Computed values

crystal	symmetry	functional	calculated E_gap [eV]
ThPa3V5Si3O28	#1	HSE06	4.15